Simulation summary

r2SCAN predicts that the (110) surface of CoPt2 (space group I4/mmm) (5.7 Å film) has an E_vac − EF of 5.3 eV.